First-principles data

Within r2SCAN, a Zn atom (with a share of the trapped electrons; neighbours O at 2.01, 2.05, 2.06 and 2.29 Å; nearest metal Zn at 2.63 Å; 1.67 Å from the defect) at an O vacancy with one H 2.5 Å away (charge -1; as H on metal; the missing O was bonded to 1 In and 3 Zn; the metals nearest to the vacant site are Zn at 1.5 Å, Zn at 1.7 Å, In at 2.1 Å, Zn at 2.1 Å and Zn at 3.1 Å) in amorphous In-Zn oxide (In:Zn = 1:3) (remark: a learned potential made the glass; it may ionize in a larger cell; metals trap two of the electrons, and in HSE06 such forms are almost never as stable as charge +1) is found to have a gain of s electrons in the atom's sphere (relative to the same atom without the defect) of 0.05.
Within HSE06 (relaxed in HSE06) + transition-state theory with r2SCAN prefactors, interstitial hydrogen in amorphous gallium zinc oxide (Ga:Zn = 2:1) (model 7 (168 atoms/cell)) (remark: a learned potential made the glass; the activation energy is too high, to judge by measurements) is found to have an activation energy of the defect's diffusivity (charge +1, 100 to 400 °C) of 0.96 eV and a log10 of the diffusivity's Arrhenius prefactor in cm²/s (charge +1, 100 to 400 °C) of -2.6.
Within PBEsol on rescaled r2SCAN geometries, cleavage fracture on a (100) plane decorated with S_Cu substitutional defects in Cu in No. 225 (1 S per 4 primitive in-plane unit cells (planar density 3.92 × 10¹⁴ cm⁻²), electrically neutral cell, fracture plane between layers initially 1.79 Å apart) (remark: not checked against measurements) is found to have a relaxed work of separation (both faces together) of 2.82 J/m².
the Pt_Si–H complex near the Si(001)/SiO2 interface (at a depth of 3.6 Å in the Si from interface 1) was studied in r2SCAN (remark: one site in one model; not checked against measurements), where its transition level above valence band of Si (+1/0) equals 0.05 eV and its transition level above valence band of Si (0/-1) equals 0.40 eV.
Lanthanum-site silicon (Si_La) in hexagonal La2O3 (charge +1, nearly C3v symmetry, local vibrational mode: the 3rd highest of 3, mainly a stretch of O-Si) was studied in r2SCAN (remark: its lab check passed, but had no case like this), where its harmonic wavenumber equals 774 cm-1 and its harmonic wavenumber (³⁰Si in place of ²⁸Si at the defect's Si) equals 765 cm-1.
Within HISS, a defect pair of an oxygen vacancy and oxygen-site nitrogen (V_O–N_O) in monoclinic Ga2O3 (O sites: CN = 4 to Ga, d_avg = 2.01 Å, and CN = 3 to Ga, d_avg = 1.87 Å, M = 1 μB (q = 0), 0 μB (q = -1), metastable at q = 0) (remark: one charge is never the lowest (negative U); this method missed its lab check) is found to have a transition level above valence band (0/-1) of 2.99 eV and a transition level below conduction band (0/-1) of 2.40 eV.
Within r2SCAN+rVV10, a free-standing (100) film of 8 cation layers cut from tetragonal (P42/nmc) Hf0.5Zr0.5O2 (indexed on a 3.6 × 3.6 × 5.2 Å cell, Hf and Zr in alternate planes, with 3 HF taken up on each face per 37 Å² cell) (remark: not checked against measurements; it may have no barrier to the lower form; sensitive to the arrangement of H; only metastable) is found to have a change from the bulk in the spacing between cation layers 1 and 2 (counted from the face with the higher vacuum level) of -3.0 %, a change from the bulk in the spacing between cation layers 2 and 3 (counted from the face with the higher vacuum level) of 1.4 %, a change from the bulk in the spacing between cation layers 3 and 4 (counted from the face with the higher vacuum level) of -1.9 %, a change from the bulk in the spacing between cation layers 4 and 5 (counted from the face with the higher vacuum level) of 2.4 %, a change from the bulk in the spacing between cation layers 5 and 6 (counted from the face with the higher vacuum level) of 0.3 % and a change from the bulk in the spacing between cation layers 6 and 7 (counted from the face with the higher vacuum level) of 3.2 %.
Within r2SCAN+rVV10, a C atom (bonded to 3 H and Si; one of 2 alike) of intact adsorbed SiMe2Cl2 on bare NiSi(010), in the setting Pnma, whose b is the shortest axis (coverage 0.89 per nm²) (remark: the thin slab distorts; the surface is metastable, as it has a lower form; at best metastable, as a reacted form is lower) is found to have a bond length C-H of 1.09 Å, a bond length C-Si of 1.84 Å and a height above the adsorbate-free surface's top heavy atom of 3.6 Å.
an added antimony atom in sp²-hybridized amorphous BN (charge state +3, EF at midgap, averaged over the lowest-energy site of each cell) was studied in DD-PBE0 on r2SCAN geometries (remark: not checked against measurements; the glass is a bond-switching model; the glass settled further in some cells), where its solution energy (against a free Sb atom) equals 1.41 eV.
Within r2SCAN with a full core hole, an O atom (neighbours Ga at 1.83 Å (which has 4 O), Ga at 1.93 Å (5 O), Ga at 1.94 Å (5 O)) in gallium zinc oxide (amorphous, 5 Ga per 1 Zn) (no defects, quench #8, broadening = 1 eV, energy calibrated to expt. ZnO peak) (remark: not checked against measurements; a learned potential made the glass) is found to have a peak cross-section of the O K-edge absorption (1st of 2 peaks) of 1.14 Mb and a peak cross-section of the O K-edge absorption (2nd of 2 peaks) of 0.86 Mb.
Within r2SCAN on r2SCAN+rVV10 geometries, a surface Mo atom (bonded to 10 Mo, and to Cl of the adsorbate; level with the adsorbate-free surface's top heavy atom; one of 6 alike) beside reacted WOCl4 (split into Cl3OW (on Mo) and Cl (on Mo)) on Mo(110) (clean surface) (0.89 nm⁻² coverage) (remark: other products may be lower) is found to have a Bader charge of Mo (ground state) of 0.13 e, a Bader charge of Mo (with the core hole, counting its charge) of -0.30 e and a range of the initial-state Mo 3d5/2 shifts over the like atoms (highest less lowest) of 0.07 eV.
Vacancy-mediated migration of osmium in WC in No. 187 (substituting for W, as a complex with a vacant W site) was studied in r2SCAN, where its Bader charge of Os (in the lowest state) equals 0.66 e, its magnetic moment of Os (in the lowest state) equals 0 μB, its relaxation volume (in the lowest state) equals -3.9 Å³ and its shortest Os-C distance (in the lowest state) equals 2.18 Å.
interstitial H atom in the vicinity of the a-La2O3/a-SiO2 interface (at a depth of 1.6 Å in amorphous La2O3 from interface 2, bonded to 1 La + 1 O for q = +1 and to 4 La for q = -1) was studied in HSE06 (remark: one site in one model; includes a wider rearrangement of the stack; the H stays a proton, with its electrons on the stack's own atoms; not converged with the cell's size; its depth differs with its charge; this method missed its lab check), where its effective correlation energy U (charge 0) equals -1.94 eV.
the hydrolytic scission of the Si–O linkage of Si(NH2)2(OH)-OSiH3, a molecular model of silicon oxynitride, facilitated by NH3 in aqueous medium (microsolvated by 3 extra waters, 1 mol/L etchant, associative route) was studied in r2SCAN-D4/SMD//B3LYP-D4 (remark: this method missed its lab check), where its Gibbs energy of the product complex relative to the separated reactants (25 °C) equals 14.8 kJ/mol.
An O atom (bonded to 2 In and 2 Ga at 1.87 to 2.59 Å) in amorphous phase of In-Ga-Zn-O with 3:2:1 cation stoichiometry (pristine structure from quench run 6) was studied in r2SCAN (remark: such values missed their lab check; a learned potential made the glass), where its quadrupole coupling C_Q of ¹⁷O equals 3.39 MHz and its field-gradient asymmetry η equals 0.83.
Within DD-PBE0 on HSE06 geometries, a defect pair of aluminum-site lanthanum and aluminum-site carbon (La_Al–C_Al) in sapphire (Al2O3) (+2 charge state, S = 1/2, symmetry close to C1) is found to have a net spin on all the Al atoms of 0.00 electrons, a net spin on all the C atoms of 0.00 electrons, a net spin on all the La atoms of 0.04 electrons and a net spin on all the O atoms of 0.96 electrons.
Within harmonic transition-state theory on RPBE//rev-vdW-DF2, the elementary step CH3Br* + * → CH3* + Br* on Mo5Si3(110) with Si termination (remark: the reactant is unbound in this method, so this means little) is found to have a log10 of the forward rate constant in s⁻¹ (200 °C) of 11.5, a log10 of the forward rate constant in s⁻¹ (300 °C) of 12.0 and a log10 of the forward rate constant in s⁻¹ (400 °C) of 12.3.
CH3CH(CH3)OH* → CH3CH(CH2)OH* + H* on Ru(0001) with 2.9 trimethylenemethane units per nm² preadsorbed (1.02 nm² cell, tmm: trimethylenemethane) was studied in harmonic transition-state theory on optB88-vdW//rev-vdW-DF2 (remark: the same calculation in rev-vdW-DF2 missed its lab check on clean surfaces' barriers; may be too fast, as any rise to the separated fragments isn't counted), where its log10 of the forward rate constant in s⁻¹ (200 °C) equals -3.9, its log10 of the forward rate constant in s⁻¹ (300 °C) equals -1.4, its log10 of the forward rate constant in s⁻¹ (400 °C) equals 0.4 and its log10 of the reaction probability per collision from the gas (300 °C, if the layer doesn't block it) equals -13.3.
Within HSE06 on r2SCAN+rVV10 geometries, holmium-doped Hf0.5Zr0.5O2 in the polar Pca2_1 phase, Ho on 6.25% of cation sites with compensating V_O on 1.56% of O sites (mechanically free, single SQS configuration Hf15Zr15Ho2O63, uniform polarization flip, spacer layers turn polar and polar layers turn into spacers) (remark: 4f levels left out) is found to have a theoretical band gap (at the transition state) of 5.21 eV.
the gas-phase reaction of Hf(N(CH3)2)4 with CH3 to form Hf(CH3NCH2)(N(CH3)2)3 and CH4 was studied in transition-state theory with Eckart tunneling on r2SCAN-D4//ωB97X-D3(BJ) (remark: not checked against measurements), where its log10 of the rate constant in cm³ molecule⁻¹ s⁻¹ (100 °C, high-pressure limit) equals -14.6, its log10 of the rate constant in cm³ molecule⁻¹ s⁻¹ (200 °C, high-pressure limit) equals -14.3, its log10 of the rate constant in cm³ molecule⁻¹ s⁻¹ (300 °C, high-pressure limit) equals -14.0 and its log10 of the rate constant in cm³ molecule⁻¹ s⁻¹ (400 °C, high-pressure limit) equals -13.7.
Within RPBE ΔSCF on r2SCAN+rVV10 geometries, an N atom (bonded to 2 C and Hf, and to Pt of the surface; one of 2 alike) of intact adsorbed Hf(NMe2)4 on Pt(111) (clean surface) (0.94 nm⁻² coverage) (remark: its lab check passed, but had no case like this) is found to have a core-level N 1s binding energy (from the Fermi level, calibrated to one measured line) of 398.00 eV.
the vapor-phase conversion of IrCl3 into Ir(C2H5)Cl3I via CH3CH2I oxidative addition was studied in r2SCAN-D4//ωB97X-D3(BJ) (remark: the same calculation in ωB97M-V missed its lab check on activation energies; strong spin-orbit coupling is left out; backside and radical paths weren't searched), where its activation enthalpy at 298 K (from separated reactants, triplet path) equals -13.9 kJ/mol.
the dissociation of adsorbed CH3CH(CH3)OH into adsorbed CH3C(CH3)OH and H on Cl-precovered Rh(111) (6.0 Cl atoms per nm²) (periodic surface cell of 1.01 square nanometres) was studied in harmonic transition-state theory on rev-vdW-DF2 (remark: this method missed its lab check on clean surfaces' barriers; the barrier may be too high, as the path starts above the reactants' lowest state; the barrier may be too low, as DFT didn't follow the whole path; any barrier to entering the layer is left out; may be too fast, as any rise to the separated fragments isn't counted), where its log10 of the reaction probability per collision from the gas (300 °C, if the layer doesn't block it) equals -4.6.
Within r2SCAN+rVV10, the etch step (*O)2SiF2 + SF4(g) → (*O)SiF3 + *OSF3 (SF4 breaking the Si-O back bond; once the site has reacted with 1 HF) on amorphous SiO2 with 4.1 OH per nm² (at the Si that starts bonded to F at 1.57, F at 1.58, O at 1.59 and O at 1.61 Å, whose 1.61 Å bond breaks, 1.45 nm² cell) (remark: this method missed its lab check on barriers; a higher saddle may lie on the way; a lower path may exist; one patch of a glass that a learned potential made; one site of one small amorphous model; the surface is metastable, as it has a lower form) is found to have an activation barrier (from the adsorbed state) of 0.63 eV, a transition-state energy (relative to the separated reactants) of 0.02 eV and a reverse barrier of 0.40 eV.